Calculated properties

## Mg-doped Σ7 (0001) twist grain boundary of hcp Ru, number of solute atoms per unit GB area = 0.75 nm⁻²
r²SCAN results
remark: this method missed its lab check
E$_{seg}$ at the most stable site (reference: most stable site in bulk Ru, negative = bound): -0.76 eV